Calculated properties

Compound  Space group  Method  Inverse range of the screening [Å⁻¹]
GeSi2Se6  C2/c  a fit to the RPA's screening (on r2SCAN's bands)  1.19
Cd4Te2SeS  I-42m  a fit to the RPA's screening (on r2SCAN's bands)  1.16
TlIn3Al8P12  P1  a fit to the RPA's screening (on r2SCAN's bands)  1.20
chalcopyrite CdSnP2  I-42d  a fit to the RPA's screening (on r2SCAN's bands)  1.20
CuPt-ordered GaAlAs2  -  a fit to the RPA's screening (on r2SCAN's bands)  1.19
Ba2ZnN2  I4/mmm  a fit to the RPA's screening (on r2SCAN's bands)  1.25
TlCuTe  P21/m  a fit to the RPA's screening (on r2SCAN's bands)  1.21
low kalsilite (KAlSiO4)  -  a fit to the RPA's screening (on r2SCAN's bands)  1.37